Computed values

| Formula | Space group | System | lab value | Theory | Remark | Result |
|---|---|---|---|---|---|---|
| MgSe3Zn2 | #156 | neutral Mg-site vacancy (VMg), supercell of 24 atoms | - | PBEsol | doubtful: the moment doesn't fit the electron count, so bands are partly filled on this k-mesh | net spin moment of the cell 0.776 μB; largest spin moment on one atom 0.097 μB |
| fluorite-type CoSi2 | - | - | a = 5.37 Å (CaF2 type), density = 4.94 g/cm³ (fluorite, pycnometry) | LDA | - | lattice constant a 5.286 Å; density 5.175 g/cm³; mean distance to the nearest neighbour 2.289 Å; shortest distance between two atoms 2.289 Å |
| BiSb3Se2Te4 | - | neutral Se-site vacancy (VSe) (next to 2 Bi and 4 Sb) in a sheet, supercell of 20 atoms | - | PBE0@PBE | doubtful | computed widest gap near the Fermi level 1.004 eV |
| As2SSe2 | #8 | isolated sheet, 2-layer slab | - | PBE+D3(BJ) | doubtful | ionization potential 5.1 eV |
| ordered WTe1.5S0.5 | - | isolated sheet | - | LDA | - | electron affinity 4.0 eV |
| ordered Na0.75Li0.25Cl | #221 | - | - | PBEsol | - | density 2.170 g/cm³; mean distance to the nearest neighbour 2.751 Å; lattice constant a 5.502 Å; mean distance from Li to its 6 nearest neighbours 2.751 Å; mean distance from Na to its 6 nearest neighbours 2.751 Å |
| GeSi5 | #12 | - | - | GFN1-xTB (tight binding) | - | shear modulus (Hill average) 44.85 GPa; Young's modulus (Hill average) 114.2 GPa; Poisson's ratio (Hill average) 0.273; Vickers hardness (empirical estimate) 6.772 GPa; longitudinal speed of sound in a polycrystal 7.368 km/s; transverse speed of sound in a polycrystal 4.119 km/s |
| HfWN2 | P-6m2 | neutral O interstitial, 36-atom cell | - | PBE | - | density of states within about 0.4 eV of the Fermi level 0.167 states/eV per atom |
| Sc2InGaO6 | P-3m1 | neutral Ga-on-Sc antisite, 30-atom cell, from the pure elements | - | MACE-MPA-0 (machine-learned potential) | - | formation energy 3.8 eV |
| HgSTeZn | #160 | (11-20) surface plane, thickness t = 6.5 Å | - | PBE | - | mean distance to the nearest neighbour 2.441 Å; distance between the film's outermost nuclei 4.739 Å; shortest distance between two atoms 2.268 Å |
| Bi3SbTe6 | #8 | - | - | LDA | - | computed smallest direct gap 0.263 eV |
| In2Zn | #140 | (101) surface plane, thickness t = 6.5 Å | - | LDA | - | computed band gap 0.0 eV |
| CdCu2S4Ti | #121 | (100) surface plane, thickness t = 13.6 Å | - | PBEsol | - | mean distance to the nearest neighbour 2.260 Å; distance between the film's outermost nuclei 13.79 Å; shortest distance between two atoms 2.143 Å |
| O4SbY | #13 | - | - | PBE | - | computed band gap 2.6 eV |
| Au9HgSn2 | #5 | (100) surface plane, thickness t = 4.4 Å | - | r2SCAN | doubtful | density of states within about 0.2 eV of the Fermi level 0.262 states/eV per atom |
| Hg2Mg | #12 | (001) surface plane, thickness t = 20.3 Å | - | r2SCAN | doubtful: it includes the strain energy of another functional's geometry | surface energy 0.6 J/m2 |
| GeN2OSi | #4 | - | - | PBEsol | - | volume 13 Å³/atom |
| CrPtSe4 | - | isolated sheet | - | HSE06 | - | computed band gap 0.0 eV |
| Cs2Se | Pnma | (001) surface, 5.3 Å film | - | LDA | doubtful: it includes the strain energy of another functional's geometry | surface energy 0.2 J/m2 |
| GaAl3As4 | R3m | Cd substituting for Al (site 3 of 3), 1 in 12 | - | PBEsol | doubtful: it includes the strain energy of another functional's geometry | substitution energy 1.5 eV |
| Nb | Im-3m | (110) surface, 4.6 Å film | Nb (Im-3m): mean surface energy = 2.1 J/m² (high temperature, printed temperature unit doubtful) | SevenNet-l3i5 (machine-learned potential) | - | surface energy 1.9 J/m2 |
| 2H-BaMnO3 | #194 | - | - | r2SCAN | - | computed band gap 1.2 eV |
| ordered Zr0.5Ti0.5Ge | #51 | neutral Ti-site vacancy (VTi), supercell of 32 atoms | - | PBE | - | density of states within about 0.4 eV of the Fermi level 0.552 states/eV per atom |
| CuSi2Zr | #129 | Ga replacing Si (GaSi) (8-fold site), on 1 of 16 sublattice sites | - | r2SCAN | - | substitution energy 0.4 eV |
| GeSb2Te4 | - | neutral Sb vacancy (site 1 of 2) in a sheet, 28-atom cell, from the pure elements | - | PET-OMat-S (machine-learned potential) | - | formation energy 0.6 eV |
| Al6WZr | #12 | neutral Zr on the Al site (ZrAl) (next to 8 Al, 3 W and 1 Zr), biaxially strained by +1% in the (001) plane (tetragonal {101}), cell of 24 atoms, relative to the elemental phases | - | PBEsol | - | formation energy 1.3 eV |
| alpha-OPb | - | isolated sheet, 1-layer | - | rev-vdW-DF2 | - | electron affinity 2.3 eV |
| AlCTaTi | #164 | - | - | PET-OMat-S (machine-learned potential) | - | formation energy -0.7 eV/atom |
| PdPtTe2 | P21/m | - | - | PBE | - | computed band gap 0.0 eV |
| Mg2AsI | R3m | neutral As vacancy, 28-atom cell, from the pure elements | - | MACE-MPA-0 (machine-learned potential) | - | formation energy 2.1 eV |
| Ni2V | - | thin film exposing the (001) face, ca. 8 Å thick | - | PBE | - | work function 4.9 eV |
| ordered W0.6Mo0.4 | #12 | - | - | PBE | - | volume 16 Å³/atom |